DFT results

| crystal | space group | theory | remark | NaLiS–AgLiS mixing energy (F-43m endmembers as reference) [meV/atom] |
|---|---|---|---|---|
| cubic Ag3Li4NaS4 | P-43m | DFT-HSE06 | doubtful: it includes the strain energy of another functional's geometry | 0.562 |